First-principles data

compound, case, theory, remark, result
the asymmetric 67° grain boundary (0 1 -3)/(-3 -2 3) in D023 Al3Zr, -, PBEsol + Landauer transport, the same calculation in r2SCAN missed its lab check on pure metals' clean boundaries; a form of nearly equal energy has another resistance, specific resistance 2.68 fΩ m²; mean electron reflection probability (incident from the (0 1 -3) grain) 51.3 %; mean electron reflection probability (incident from the (-3 -2 3) grain) 54.5 %; Landauer conductance per area 0.1975 ×10¹⁵ S/m²
Σ93 (825)[11-2] symmetric tilt grain boundary in fcc Ir, -, PBEsol + SOC + Landauer transport, the same calculation in r2SCAN missed its lab check, specific resistance 0.672 fΩ m²; mean electron reflection probability 56.4 %; Landauer conductance per area 0.8402 ×10¹⁵ S/m²
bcc Ta(110) / bcc Mo(110) junction, "listed from the bottom up, strained by up to 2.4%, close-packed rows parallel", r2SCAN + Landauer transport, this method missed its lab check; an idealized interface, specific resistance 0.685 fΩ m²; mean electron reflection probability (incident from the lower Ta) 59.4 %; mean electron reflection probability (incident from the upper Mo) 36.9 %; Landauer conductance per area 0.7038 ×10¹⁵ S/m²
junction of two C54 TiSi2(001) slabs with an interlayer of 28.8 oxygen atoms per nm², "listed from the bottom up, close-packed rows parallel, with a the shortest axis and c the longest", PBEsol + Landauer transport, "the same calculation in r2SCAN missed its lab check on sharp joins of pure metals; an idealized interface; tunneling, so only an order of magnitude; its magnetic state is unsure; a lower structure may exist", specific resistance 723 fΩ m²; mean electron reflection probability 99.7 %; Landauer conductance per area 0.001379 ×10¹⁵ S/m²
3.2 Cl atoms/nm² at the interface between CsCl-type RuAl(110) and CsCl-type RuAl(110), "listed from the bottom up, close-packed rows parallel", PBEsol + Landauer transport, the same calculation in r2SCAN missed its lab check on sharp joins of pure metals; an idealized interface, specific resistance 0.757 fΩ m²; mean electron reflection probability 50.8 %; Landauer conductance per area 0.6711 ×10¹⁵ S/m²
asymmetric 52.2° grain boundary (5 -11 3)/(-5 -9 7) (Σ31) in fcc Cu, -, LAK + Landauer transport, the same calculation in r2SCAN missed its lab check, specific resistance 0.197 fΩ m²; mean electron reflection probability (incident from the (5 -11 3) grain) 18.9 %; mean electron reflection probability (incident from the (-5 -9 7) grain) 17.6 %; Landauer conductance per area 0.9260 ×10¹⁵ S/m²
boundary in a bicrystal of WC-type MoP twinned on (30-35), -, r2SCAN + Landauer transport, this method missed its lab check on pure metals' clean boundaries, specific resistance 1.77 fΩ m²; mean electron reflection probability 55.9 %; Landauer conductance per area 0.3154 ×10¹⁵ S/m²
bcc Mo(110) / one sheet of h-BN / bcc Mo(110) junction, "listed from the bottom up, matched at 7:9:7 surface cells, strained by up to 1.3%, each crystal's close-packed rows turned from the last one's by 6° then 6°, taking the sheet's zigzag rows", r2SCAN + Landauer transport, this method missed its lab check on sharp joins of pure metals; an idealized interface; a layer is distorted or partly rebuilt, specific resistance 5.20 fΩ m²; mean electron reflection probability 85.8 %; Landauer conductance per area 0.1651 ×10¹⁵ S/m²
"CuAl(010)/Cl/CuAl(010) contact (C2/m leads, 7.4 Cl atoms/nm²)", "listed from the bottom up, close-packed rows parallel", r2SCAN + Landauer transport, this method missed its lab check on sharp joins of pure metals; an idealized interface; a lower structure may exist, specific resistance 23.7 fΩ m²; mean electron reflection probability 93.7 %; Landauer conductance per area 0.03951 ×10¹⁵ S/m²
C11b WSi2(110) / about 10 Å of melt-quenched TaN / C11b WSi2(110) junction, "the lowest in energy of 3 small samples, listed from the bottom up, close-packed rows parallel", LAK + Landauer transport, "the same calculation in r2SCAN missed its lab check on sharp joins of pure metals; a learned potential made the glass; sensitive to the cell, as the crystal has few channels", specific resistance 19.4 fΩ m²; mean electron reflection probability 71.4 %; Landauer conductance per area 0.03674 ×10¹⁵ S/m²
Σ79 (11 1 6)[11-2] symmetric tilt grain boundary in bcc Ta, -, LAK + Landauer transport, the same calculation in r2SCAN missed its lab check, specific resistance 0.892 fΩ m²; mean electron reflection probability 59.6 %; Landauer conductance per area 0.6681 ×10¹⁵ S/m²
fcc Cu(111) / 1 atomic plane of rock-salt TiN(001) / fcc Cu(111) junction, "listed from the bottom up, matched at 5:3:5 surface cells, strained by up to 2.3%, each crystal's close-packed rows turned from the last one's by 14° then 14°, the two leads aligned", LAK + Landauer transport, the same calculation in r2SCAN missed its lab check on sharp joins of pure metals; an idealized interface, specific resistance 0.889 fΩ m²; mean electron reflection probability 49.9 %; Landauer conductance per area 0.5605 ×10¹⁵ S/m²
hcp Ru(0001) / 7.3 Cl atoms per nm² / CsCl-type NiAl(110) junction, "listed from the bottom up, matched at 13:7 surface cells, strained by up to 1.1%, close-packed rows parallel", LAK + Landauer transport, the same calculation in r2SCAN missed its lab check on sharp joins of pure metals; an idealized interface; a lower structure may exist, specific resistance 2.55 fΩ m²; mean electron reflection probability (incident from the lower Ru) 82.3 %; mean electron reflection probability (incident from the upper NiAl) 70.6 %; Landauer conductance per area 0.3004 ×10¹⁵ S/m²
the D022 Al3Nb(112) / 4 atomic planes of hcp Ru(0001) / D022 Al3Nb(112) junction, "listed from the bottom up, matched at 3:13:3 surface cells, strained by up to 2.7%, each crystal's close-packed rows turned from the last one's by 19° then 19°, the two leads aligned", PBEsol + Landauer transport, "the same calculation in r2SCAN missed its lab check on sharp joins of pure metals; an idealized interface; sensitive to the cell, as the crystal has few channels", specific resistance 9.50 fΩ m²; mean electron reflection probability 49.8 %; Landauer conductance per area 0.05246 ×10¹⁵ S/m²
Σ57 (445)[1-10] symmetric tilt grain boundary in fcc Al, -, PBEsol + Landauer transport, the same calculation in r2SCAN missed its lab check, specific resistance 0.263 fΩ m²; mean electron reflection probability 27.9 %; Landauer conductance per area 1.062 ×10¹⁵ S/m²
antiphase boundary on (1 1 0) with displacement vector 1/2[1 -1 0] in L12 Al3Sc, -, r2SCAN + Landauer transport, this method missed its lab check on pure metals' clean boundaries, specific resistance 1.45 fΩ m²; mean electron reflection probability 45.4 %; Landauer conductance per area 0.3125 ×10¹⁵ S/m²
"Al-site Rh at a CsCl-type RhAl asymmetrical GB (Σ75, (3 -4 0)/(2 -11 10), 52.2°)", "lowest arrangement found, 6.01 antisite atoms per nm²", r2SCAN + Landauer transport, this method missed its lab check on pure metals' clean boundaries; a lower structure may exist, specific resistance 4.48 fΩ m²; mean electron reflection probability (incident from the (3 -4 0) grain) 65.3 %; mean electron reflection probability (incident from the (2 -11 10) grain) 65.1 %; Landauer conductance per area 0.1455 ×10¹⁵ S/m²
bcc-Mo(110)/W2N/bcc-Mo(110) with a roughly 10 Å melt-quenched W2N layer, "the lowest in energy of 3 small samples, listed from the bottom up, close-packed rows parallel", PBEsol + Landauer transport, the same calculation in r2SCAN missed its lab check on sharp joins of pure metals; a learned potential made the glass; the film has reacted with the leads, specific resistance 2.97 fΩ m²; mean electron reflection probability 78.1 %; Landauer conductance per area 0.2626 ×10¹⁵ S/m²
the rock-salt TiN(001) / bcc Mo(110) junction, "listed from the bottom up, matched at 5:7 surface cells, strained by up to 2.6%, each crystal's close-packed rows turned from the last one's by 9°", PBEsol + Landauer transport, the same calculation in r2SCAN missed its lab check on sharp joins of pure metals; an idealized interface, specific resistance 0.979 fΩ m²; mean electron reflection probability (incident from the lower TiN) 51.0 %; mean electron reflection probability (incident from the upper Mo) 56.1 %; Landauer conductance per area 0.5473 ×10¹⁵ S/m²
the C40 TaSi2(0001) / 6.7 Cl atoms per nm² / C40 TaSi2(0001) junction, "listed from the bottom up, close-packed rows parallel", PBEsol + Landauer transport, the same calculation in r2SCAN missed its lab check on sharp joins of pure metals; an idealized interface, specific resistance 9.41 fΩ m²; mean electron reflection probability 76.6 %; Landauer conductance per area 0.08138 ×10¹⁵ S/m²
the fcc Cu(111) / Mo-terminated W5Si3-type Mo5Si3(110) junction, "listed from the bottom up, matched at 12:2 surface cells, strained by up to 1.9%, close-packed rows parallel", LAK + Landauer transport, the same calculation in r2SCAN missed its lab check on sharp joins of pure metals; an idealized interface, specific resistance 2.19 fΩ m²; mean electron reflection probability (incident from the lower Cu) 75.8 %; mean electron reflection probability (incident from the upper Mo5Si3) 42.6 %; Landauer conductance per area 0.2701 ×10¹⁵ S/m²
relaxed (2 3 1) fault (1/2[1 -1 1] APB → R ≈ [0.35 -0.38 0.46]) in the CsCl-type phase of NiAl, -, PBEsol + Landauer transport, the same calculation in r2SCAN missed its lab check on pure metals' clean boundaries; it slid to another displacement vector as it relaxed, specific resistance 0.229 fΩ m²; mean electron reflection probability 19.4 %; Landauer conductance per area 0.8452 ×10¹⁵ S/m²
fcc Cu(001) / Ni-terminated CsCl-type NiAl(001) junction, "listed from the bottom up, matched at 5:4 surface cells, strained by up to 0.7%, each crystal's close-packed rows turned from the last one's by 27°", LAK + Landauer transport, the same calculation in r2SCAN missed its lab check on sharp joins of pure metals; an idealized interface, specific resistance 0.707 fΩ m²; mean electron reflection probability (incident from the lower Cu) 45.4 %; mean electron reflection probability (incident from the upper NiAl) 39.3 %; Landauer conductance per area 0.5989 ×10¹⁵ S/m²
"fcc Rh(111) – a-TaN – fcc Rh(111) junction, a-TaN melt-quenched and about 20 Å thick", "mean of 3 small samples, listed from the bottom up, close-packed rows parallel, the two leads twinned", r2SCAN + Landauer transport, this method missed its lab check on sharp joins of pure metals; a learned potential made the glass; it has moments that may be an artifact, specific resistance 9.27 fΩ m²